DFT results

With PET-OMAD-S (machine-learned potential), we obtain for Al<sub>2</sub>LaSi<sub>2</sub> (P4/mmm) a frequency of the lowest Γ-point optical mode (negative values denote imaginary frequencies) of 120.4 cm^-1.
With MACE-MPA-0 (machine-learned potential), we obtain for Hf<sub>3</sub>PtS<sub>4</sub>Te<sub>4</sub> (R3m) a frequency of the lowest Γ-point optical mode (negative values denote imaginary frequencies) of 39.37 cm^-1.
Calculations on WCo2Cu (I4/mmm) with MACE-MPA-0 (machine-learned potential) yield a frequency of the lowest Γ-point optical mode (negative values denote imaginary frequencies) of 147.2 cm^-1.
With PET-MAD-S 1.6+D3(BJ) (machine-learned potential), we obtain for C<sub>5</sub>P<sub>4</sub> (R3c) a frequency of the lowest Γ-point optical mode (negative values denote imaginary frequencies) of 34.38 cm^-1.
With GGA-PBEsol, we obtain for ordered Hf<sub>3</sub>Sn<sub>0.5</sub>Si<sub>0.5</sub> (Pm-3) a frequency of the lowest Γ-point optical mode (negative values denote imaginary frequencies) of 64.49 cm^-1.
Calculations on Cd2Zn4SSe5 (Cm) with PET-MAD-S 1.6 (machine-learned potential) yield a frequency of the lowest Γ-point optical mode (negative values denote imaginary frequencies) of 42.68 cm^-1.
Calculations on Co<sub>4</sub>RuNi (P-6m2) with MACE-MPA-0 (machine-learned potential) yield a frequency of the lowest Γ-point optical mode (negative values denote imaginary frequencies) of 75.19 cm^-1.
Calculations on ScRuIn5 (P4/mmm) with HSE yield a frequency of the lowest Γ-point optical mode (negative values denote imaginary frequencies) of 77.60 cm^-1.
Calculations on copper(II) cyanamide (CuCN<sub>2</sub>) (P6<sub>3</sub>/mmc) with GGA-PBEsol yield a frequency of the lowest Γ-point optical mode (negative values denote imaginary frequencies) of 63.74 cm^-1.
Calculations on scandium orthoniobate (ScNbO<sub>4</sub>) (P-4m2) with PET-OMat-S (machine-learned potential) yield a frequency of the lowest Γ-point optical mode (negative values denote imaginary frequencies) of -130.4 cm^-1.
Calculations on Sn4GeS4Se (R3m) with PET-OMat-S (machine-learned potential) yield a frequency of the lowest Γ-point optical mode (negative values denote imaginary frequencies) of 33.18 cm^-1.
Calculations on Ir<sub>2</sub>PtNiSi<sub>4</sub> (Amm2) with PET-OMat-S (machine-learned potential) yield a frequency of the lowest Γ-point optical mode (negative values denote imaginary frequencies) of 87.82 cm^-1.
With PET-OMat-S (machine-learned potential), we obtain for Fe<sub>3</sub>Ir (P4/mmm) a frequency of the lowest Γ-point optical mode (negative values denote imaginary frequencies) of 128.7 cm^-1.
Calculations on ScMn<sub>2</sub> (Fd-3m) with GGA-PBEsol yield a frequency of the lowest Γ-point optical mode (negative values denote imaginary frequencies) of 143.4 cm^-1.
Calculations on Mn<sub>2</sub>OsSi (F-43m) with SevenNet-l3i5 (machine-learned potential) yield a frequency of the lowest Γ-point optical mode (negative values denote imaginary frequencies) of -48.57 cm^-1.
Calculations on ZrPo (P6<sub>3</sub>/mmc) with DFT-LDA yield a frequency of the lowest Γ-point optical mode (negative values denote imaginary frequencies) of 96.32 cm^-1.
With DFT-LDA, we obtain for L12 TiPd3 (Pm-3m) (-1.2% biaxial strain in the (111) plane) a frequency of the lowest Γ-point optical mode (negative values denote imaginary frequencies) of 146.0 cm^-1.
Calculations on TaV<sub>3</sub>Co<sub>4</sub>Ge<sub>4</sub> (Pm) with MACE-MPA-0 (machine-learned potential) yield a frequency of the lowest Γ-point optical mode (negative values denote imaginary frequencies) of 72.30 cm^-1.
With PET-OMat-S (machine-learned potential), we obtain for CaLaMn<sub>4</sub>Ge<sub>4</sub> (P4/mmm) a frequency of the lowest Γ-point optical mode (negative values denote imaginary frequencies) of 84.36 cm^-1.
With PET-OMat-S (machine-learned potential), we obtain for SnAs<sub>2</sub>Se<sub>2</sub>Te<sub>2</sub> (I-4m2) a frequency of the lowest Γ-point optical mode (negative values denote imaginary frequencies) of -167.8 cm^-1.
With PET-MAD-S 1.6 (machine-learned potential), we obtain for CsRb<sub>3</sub>P<sub>2</sub>Br<sub>10</sub> (Pmm2) a frequency of the lowest Γ-point optical mode (negative values denote imaginary frequencies) of 16.76 cm^-1.
Calculations on Li<sub>2</sub>CaMgBr<sub>6</sub> (R3) with SevenNet-l3i5 (machine-learned potential) yield a frequency of the lowest Γ-point optical mode (negative values denote imaginary frequencies) of 53.65 cm^-1.
Calculations on TaMn<sub>4</sub>Au (F-43m) with r²SCAN (remark: doubtful) yield a frequency of the lowest Γ-point optical mode (negative values denote imaginary frequencies) of -69.73 cm^-1.
Calculations on LuCuNiGe2 (I-4m2) with MACE-MPA-0 (machine-learned potential) yield a frequency of the lowest Γ-point optical mode (negative values denote imaginary frequencies) of 68.10 cm^-1.
With rVV10, we obtain for CS<sub>14</sub> (R-3m) (at 0.5 GPa) a frequency of the lowest Γ-point optical mode (negative values denote imaginary frequencies) of 35.99 cm^-1.
With EAM (force field), we obtain for Pd7Al (I4/mmm) a frequency of the lowest Γ-point optical mode (negative values denote imaginary frequencies) of 89.10 cm^-1.
Calculations on gallium(III) antimonide-I (-1.6% biaxial strain in the (001) plane) with r²SCAN yield a frequency of the lowest Γ-point optical mode (negative values denote imaginary frequencies) of 228.5 cm^-1.
With MACE-MPA-0 (machine-learned potential), we obtain for CaAl2ZrO6 (P4/mmm) a frequency of the lowest Γ-point optical mode (negative values denote imaginary frequencies) of -204.6 cm^-1.
Calculations on IrAsS (Pmn2<sub>1</sub>) with PET-OMat-S (machine-learned potential) yield a frequency of the lowest Γ-point optical mode (negative values denote imaginary frequencies) of 116.8 cm^-1.
Calculations on Ni<sub>2</sub>AuAl<sub>4</sub> (R-3m) with GGA-PBEsol yield a frequency of the lowest Γ-point optical mode (negative values denote imaginary frequencies) of 93.37 cm^-1.
With GGA-PBEsol, we obtain for Co<sub>3</sub>Ag<sub>4</sub>Cu<sub>5</sub> (P3m1) a frequency of the lowest Γ-point optical mode (negative values denote imaginary frequencies) of 24.20 cm^-1.
With GGA-PBEsol, we obtain for Fr<sub>3</sub>NaBrCl<sub>3</sub> (Amm2) a frequency of the lowest Γ-point optical mode (negative values denote imaginary frequencies) of -41.80 cm^-1, an average high-frequency dielectric constant of 2.707, an E<sub>onset</sub> (α = 10 μm⁻¹) of 5.042 eV, a reflectance at 589 nm of 7.723 %, an index of refraction n for 589 nm light of 1.770 and an imaginary part of the refractive index at 589 nm of 0.000.